DFT results

LAK on r²SCAN geometries run on underdense amorphous InGaZnO4 of density 5.53 g/cm³, O atom (bonded to 1 In, 2 Ga and 1 Zn; 3.46 Å from the defect) at interstitial H (charge -1; as H on metal; nearest metals In at 1.7 Å, Ga at 2.9 Å, In at 2.9 Å, Ga at 3.4 Å and Ga at 3.5 Å) (remark: such values missed their lab check; a learned potential made the glass; usually not the lowest form at this charge; includes a lasting rearrangement of the glass) finished: NQCC C_Q for ¹⁷O = -2.18 MHz